According to LAK on r²SCAN geometries, an O atom (bonded to 2 In and 2 Zn; 2.96 Å from the defect) at interstitial H (charge +1; as a hydroxyl; nearest metals Zn at 2.4 Å, Zn at 2.4 Å, In at 2.5 Å, In at 2.6 Å and In at 2.7 Å) in non-crystalline In–Ga–Zn oxide with [In]:[Ga]:[Zn] = 2:1:3 (remark: such values missed their lab check; a learned potential made the glass) has a ¹⁷O C_Q of 3.82 MHz. According to LAK on r²SCAN geometries, an O atom (bonded to 2 Ga and 1 Zn; 3.21 Å from the defect) at an O vacancy (charge 0; the missing O was bonded to 3 Ga; nearest metals Ga at 1.3 Å, Ga at 1.8 Å, Ga at 2.9 Å, Zn at 3.4 Å and Ga at 3.5 Å) in amorphous Ga-Zn-O with Ga:Zn = 2:1 (remark: such values missed their lab check; a learned potential made the glass; includes a lasting rearrangement of the glass) has a ¹⁷O C_Q of 5.24 MHz. According to r²SCAN with semicore states, an O atom (bonded to 1 In and 3 Zn at 1.90 to 2.32 Å) in non-crystalline In–Ga–Zn oxide with [In]:[Ga]:[Zn] = 5:1:6 (quenched structure 5, no defects) (remark: such values missed their lab check; a learned potential made the glass) has a ¹⁷O C_Q of -2.04 MHz. At the HSE06 on r²SCAN geometries level, an O atom (of a hydroxyl; neighbours In at 2.08 Å (which has 5 O), In at 2.29 Å (6 O), In at 2.44 Å (6 O); H at 0.971 Å; 0.97 Å from the defect) at interstitial H (charge -1; as a hydroxyl; nearest metals In at 2.6 Å, In at 2.7 Å, In at 3.2 Å, In at 3.2 Å and In at 3.4 Å) in amorphous In-Zn-O with In:Zn = 1:1 (remark: such values missed their lab check; a learned potential made the glass; it may ionize in a larger cell; metals trap two of the electrons, and in HSE06 such forms are almost never as stable as charge +1) shows a ¹⁷O C_Q of -5.78 MHz and a η$_Q$ of 0.41. At the HSE06 on r²SCAN geometries level, an O atom (bonded to 1 In and 2 Ga; 2.91 Å from the defect) at interstitial H (charge -1; as a hydroxyl; nearest metals Ga at 2.5 Å, Ga at 2.6 Å, In at 2.8 Å, In at 3.0 Å and In at 3.1 Å) in amorphous In-Ga-O with In:Ga = 1:2 (remark: such values missed their lab check; a learned potential made the glass; metals trap two of the electrons, and in HSE06 such forms are almost never as stable as charge +1; includes a lasting rearrangement of the glass) shows a ¹⁷O C_Q of 5.72 MHz. At the LAK on r²SCAN geometries level, an O atom (bonded to 2 In and 1 Ga; 3.56 Å from the defect) at interstitial H (charge -1; as H on metal; nearest metals In at 1.8 Å, In at 2.0 Å, In at 3.0 Å, In at 3.4 Å and Ga at 3.5 Å) in amorphous In-Ga-O with In:Ga = 2:1 (remark: such values missed their lab check; a learned potential made the glass; usually not the lowest form at this charge; includes a lasting rearrangement of the glass) shows a ¹⁷O C_Q of 4.82 MHz. At the HSE06 on r²SCAN geometries level, an O atom (bonded to 2 In and 2 Zn; 2.90 Å from the defect) at interstitial H (charge +1; as a hydroxyl; nearest metals In at 2.7 Å, In at 2.8 Å, Zn at 2.8 Å, In at 2.9 Å and In at 3.1 Å) in amorphous In-Zn-O with In:Zn = 2:1 (remark: such values missed their lab check; a learned potential made the glass) shows a ¹⁷O C_Q of 2.41 MHz. At the LAK on r²SCAN geometries level, an O atom (bonded to 1 In, 1 Ga and 2 Zn at 1.85 to 2.17 Å) in a-InGaZnO$_4$ model prepared by cooling at 3 K/ps (quenched structure 6, no defects) (remark: such values missed their lab check; a learned potential made the glass) shows a ¹⁷O C_Q of 4.28 MHz. According to LAK on r²SCAN geometries, an O atom (bonded to 3 Ga; 3.84 Å from the defect) at interstitial H (charge -1; as H on metal; nearest metals Ga at 1.5 Å, Ga at 2.6 Å, Ga at 2.6 Å, Ga at 2.7 Å and Ga at 3.4 Å) in am-Ga$_2$O$_3$ (remark: such values missed their lab check; a learned potential made the glass; usually not the lowest form at this charge) has a ¹⁷O C_Q of 5.49 MHz. At the LAK on r²SCAN geometries level, an O atom (bonded to 1 Ga and 2 Zn; 2.94 Å from the defect) at interstitial H (charge -1; as H on metal; nearest metals Zn at 1.7 Å, Ga at 1.7 Å, Ga at 2.7 Å, Zn at 2.8 Å and Zn at 3.1 Å) in amorphous Ga-Zn-O with Ga:Zn = 1:2 (remark: such values missed their lab check; a learned potential made the glass; usually not the lowest form at this charge) shows a ¹⁷O C_Q of 3.83 MHz. At the LAK on r²SCAN geometries level, an O atom (bonded to 4 In; 3.04 Å from the defect) at an O vacancy holding one H (charge +1; as H on metal; the missing O was bonded to 4 In; nearest metals In at 2.3 Å, In at 2.4 Å, In at 2.5 Å, In at 2.5 Å and In at 3.0 Å) in am-In$_2$O$_3$ (remark: such values missed their lab check; a learned potential made the glass) shows a ¹⁷O C_Q of 0.58 MHz. At the HSE06 on r²SCAN geometries level, an O atom (bonded to 2 Ga and 1 Zn; 3.13 Å from the defect) at an O vacancy holding one H (charge -1; as H on metal; the missing O was bonded to 2 Ga and 1 Zn; nearest metals Zn at 1.7 Å, Ga at 1.7 Å, Ga at 2.1 Å, Zn at 3.4 Å and Ga at 3.5 Å) in amorphous Ga-Zn-O with Ga:Zn = 1:1 (remark: such values missed their lab check; a learned potential made the glass; metals trap two of the electrons) shows a ¹⁷O C_Q of 5.67 MHz. According to r2SCAN meta-GGA, an O atom (bonded to 1 In and 3 Zn; 2.93 Å from the defect) at interstitial H (charge -1; as H on metal; nearest metals Zn at 1.8 Å, In at 1.9 Å, In at 2.3 Å, Zn at 2.8 Å and Zn at 3.2 Å) in amorphous In-Zn oxide (In:Zn = 1:2) (remark: such values missed their lab check; a learned potential made the glass; usually not the lowest form at this charge; includes a lasting rearrangement of the glass; the sign means little, as η is near 1) has a ¹⁷O C_Q of -1.20 MHz and a η$_Q$ of 0.90. At the LAK on r²SCAN geometries level, an O atom (bonded to 3 Ga; 3.69 Å from the defect) at interstitial H (charge +1; as a hydroxyl; nearest metals Ga at 2.3 Å, Ga at 2.5 Å, Ga at 2.5 Å, Ga at 2.9 Å and Zn at 3.0 Å) in amorphous In-Ga-Zn oxide (In:Ga:Zn = 2:3:1) (remark: such values missed their lab check; a learned potential made the glass; includes a lasting rearrangement of the glass) shows a ¹⁷O C_Q of 5.19 MHz. According to r2SCAN meta-GGA, an O atom (bonded to 2 In and 1 Ga; 3.15 Å from the defect) at an O vacancy (charge 0; the missing O was bonded to 3 In and 1 Ga; nearest metals In at 1.9 Å, In at 2.1 Å, In at 2.4 Å, Ga at 2.4 Å and Ga at 3.7 Å) in non-crystalline In–Ga–Zn oxide with [In]:[Ga]:[Zn] = 3:2:1 (remark: such values missed their lab check; a learned potential made the glass; it may ionize in a larger cell) has a ¹⁷O C_Q of 4.99 MHz and a η$_Q$ of 0.60. According to LAK on r²SCAN geometries, an O atom (bonded to 2 In and 1 Ga at 1.83 to 2.17 Å) in amorphous In-Ga-O with In:Ga = 1:1 (quenched structure 6, no defects) (remark: such values missed their lab check; a learned potential made the glass) has a ¹⁷O C_Q of 4.77 MHz. At the HSE06 on r²SCAN geometries level, an O atom (bonded to 1 Ga and 3 Zn; 2.72 Å from the defect) at an O vacancy holding one H (charge +1; as H on metal; the missing O was bonded to 1 Ga and 2 Zn; nearest metals Zn at 1.7 Å, Zn at 1.9 Å, Ga at 2.4 Å, Zn at 2.8 Å and Zn at 2.8 Å) in amorphous Ga-Zn oxide (Ga:Zn = 1:5) (remark: such values missed their lab check; a learned potential made the glass) shows a ¹⁷O C_Q of -2.75 MHz. According to LAK on r²SCAN geometries, an O atom (bonded to 3 In at 2.02 to 2.26 Å) in amorphous In-Ga-O with In:Ga = 3:1 (quenched structure 6, no defects) (remark: such values missed their lab check; a learned potential made the glass) has a ¹⁷O C_Q of 4.86 MHz. According to LAK on r²SCAN geometries, an O atom (bonded to 1 In and 3 Zn; 3.35 Å from the defect) at an O vacancy (charge 0; the missing O was bonded to 4 Zn; nearest metals Zn at 1.6 Å, Zn at 1.7 Å, Zn at 1.8 Å, Zn at 1.8 Å and Ga at 3.5 Å) in non-crystalline In–Ga–Zn oxide with [In]:[Ga]:[Zn] = 1:1:4 (remark: such values missed their lab check; a learned potential made the glass) has a ¹⁷O C_Q of -2.68 MHz. According to r2SCAN meta-GGA, an O atom (bonded to 1 In and 2 Zn; 3.25 Å from the defect) at interstitial H (charge -1; as H on metal; nearest metals Ga at 1.8 Å, In at 2.1 Å, Ga at 2.5 Å, Zn at 2.6 Å and Ga at 2.6 Å) in non-crystalline In–Ga–Zn oxide with [In]:[Ga]:[Zn] = 1:3:2 (remark: such values missed their lab check; a learned potential made the glass; usually not the lowest form at this charge) has a ¹⁷O C_Q of 4.67 MHz and a η$_Q$ of 0.12. According to HSE06 on r²SCAN geometries, an O atom (bonded to 1 Ga and 2 Zn; 3.01 Å from the defect) (the lower in coupling of 2 such) at an O vacancy holding one H (charge -1; as H on metal; the missing O was bonded to 1 Ga and 2 Zn; nearest metals Ga at 1.8 Å, Zn at 1.9 Å, Zn at 2.5 Å, Ga at 2.9 Å and Zn at 3.4 Å) in non-crystalline In–Ga–Zn oxide with [In]:[Ga]:[Zn] = 1:3:6 (remark: such values missed their lab check; a learned potential made the glass; it may ionize in a larger cell; metals trap two of the electrons, and in HSE06 such forms are almost never as stable as charge +1) has a ¹⁷O C_Q of -4.03 MHz. According to LAK on r²SCAN geometries, an O atom (bonded to 3 Ga; 2.61 Å from the defect) at an O vacancy with two H 2.7 and 4.2 Å away (charge +2; as one H on metal and a hydroxyl; the missing O was bonded to 3 Ga; the metals nearest to the vacant site are Ga at 2.0 Å, Ga at 2.1 Å, Ga at 2.4 Å, Ga at 2.8 Å and Ga at 3.4 Å) in amorphous Ga-Zn-O with Ga:Zn = 5:1 (remark: such values missed their lab check; a learned potential made the glass) has a ¹⁷O C_Q of 4.33 MHz. At the r2SCAN meta-GGA level, an O atom (bonded to 2 In and 1 Ga; 2.83 Å from the defect) at interstitial H (charge -1; as H on metal; nearest metals Ga at 1.6 Å, Ga at 1.9 Å, Ga at 2.6 Å, Ga at 2.9 Å and Ga at 3.0 Å) in amorphous In-Ga-O with In:Ga = 1:5 (remark: such values missed their lab check; a learned potential made the glass; usually not the lowest form at this charge) shows a ¹⁷O C_Q of -4.87 MHz and a η$_Q$ of 0.89. At the LAK on r²SCAN geometries level, an O atom (neighbours Zn at 2.00 Å (which has 5 O), Zn at 2.02 Å (4 O), Zn at 2.16 Å (5 O), In at 2.18 Å (5 O); 2.75 Å from the defect) at an O vacancy (charge 0; the missing O was bonded to 3 In; nearest metals In at 1.8 Å, In at 1.9 Å, In at 2.2 Å, Zn at 3.4 Å and Zn at 3.5 Å) in amorphous In-Zn-O with In:Zn = 5:1 (remark: such values missed their lab check; a learned potential made the glass; it may ionize in a larger cell; includes a lasting rearrangement of the glass; the sign means little, as η is near 1) shows a ¹⁷O C_Q of -2.01 MHz and a η$_Q$ of 0.90. According to LAK on r²SCAN geometries, an O atom (bonded to 3 Ga; to 1 In and 2 Ga without the defect; 2.32 Å from the defect) at an O vacancy holding two H (charge 0; as two H on metals; the missing O was bonded to 1 In, 1 Ga and 2 Zn; nearest metals Zn at 1.9 Å, Zn at 2.0 Å, In at 2.2 Å, Ga at 2.3 Å and Ga at 3.6 Å) in non-crystalline In–Ga–Zn oxide with [In]:[Ga]:[Zn] = 1:4:1 (remark: such values missed their lab check; a learned potential made the glass; includes a lasting rearrangement of the glass) has a ¹⁷O C_Q of 3.71 MHz. According to HSE06 on r²SCAN geometries, an O atom (bonded to 2 In and 2 Zn; 2.68 Å from the defect) at an O vacancy holding one H (charge +1; as H on metal; the missing O was bonded to 1 In and 3 Zn; nearest metals Zn at 1.8 Å, In at 2.1 Å, Zn at 2.5 Å, Zn at 2.6 Å and Zn at 2.9 Å) in amorphous In-Zn-O with In:Zn = 1:3 (remark: such values missed their lab check; a learned potential made the glass) has a ¹⁷O C_Q of 4.17 MHz. According to LAK on r²SCAN geometries, an O atom (bonded to 4 In; 3.90 Å from the defect) at interstitial H (charge -1; as a hydroxyl; nearest metals In at 2.4 Å, In at 2.5 Å, In at 2.7 Å, In at 2.9 Å and Ga at 3.2 Å) in amorphous In-Ga-Zn oxide (In:Ga:Zn = 10:1:1) (remark: such values missed their lab check; a learned potential made the glass; it may ionize in a larger cell; metals trap two of the electrons, and in HSE06 such forms are almost never as stable as charge +1; includes a lasting rearrangement of the glass) has a ¹⁷O C_Q of -2.06 MHz. According to HSE06 on r²SCAN geometries, an O atom (bonded to 3 In and 1 Zn; 2.47 Å from the defect) at an O vacancy with one H 3.6 Å away (charge -1; as H on metal; the missing O was bonded to 3 In and 1 Ga; the metals nearest to the vacant site are Zn at 1.5 Å, Ga at 1.6 Å, In at 2.5 Å, Zn at 2.8 Å and Zn at 3.5 Å) in non-crystalline In–Ga–Zn oxide with [In]:[Ga]:[Zn] = 3:1:2 (remark: such values missed their lab check; a learned potential made the glass; it may ionize in a larger cell; metals trap two of the electrons, and in HSE06 such forms are almost never as stable as charge +1) has a ¹⁷O C_Q of 2.22 MHz.